First-principles data

1T''-VTe2 (space group C2/m) / rev-vdW-DF2 / density of states within about 0.2 eV of the Fermi level: 0.573 states/eV per atom
Y₅NiTe₄ (space group I4/m, tetragonal) / DFT-r2SCAN / volume: 28.5 Å³ per atom
NaCdInCl₆ (space group P312, trigonal) / DFT-HSE06 (remark: doubtful: it includes the strain energy of another functional's geometry) / formation energy: -1.38 eV per atom
Mg₂Hg₄Se₄TeS (space group Cm, monoclinic) / DFT-HSE06 / mean electron effective mass: 0.09 electron masses
MgIrRuFeC (space group Pmmm, orthorhombic) / r2SCAN+rVV10 (remark: not the ground state) / net magnetic moment: 0.64 μB per atom
Pd₅SnPb (space group P4/mmm, tetragonal), +1% uniaxial strain along [001] / MS1 / density of states within about 0.2 eV of the Fermi level: 0.248 states/eV per atom
Ta₂Co₅NiAl₄ (space group I4/mmm, tetragonal) / rev-vdW-DF2 / density of states within about 0.4 eV of the Fermi level: 0.596 states/eV per atom
C14 TiCr₂ / DFT-HSE06 / density of states within about 0.4 eV of the Fermi level: 0.436 states/eV per atom
GaBAs₂ (space group R3m, rhombohedral) / DFT-PBEsol / volume: 18.0 Å³ per atom
FeTi₂Si₂ (space group Immm, orthorhombic) / PET-OMat-S (machine-learned potential) / lowest optical phonon at the zone centre (negative if imaginary): 148.6 cm⁻¹
HfPdNiAl (space group F-43m) / DFT (LDA) / formation energy: -0.73 eV per atom
Cs2Na3Br5 (space group C2/m), on the lattice of Rb2Na3Br5 / SCAN (remark: doubtful) / hole mass (harmonic mean over directions): 1.387 m_e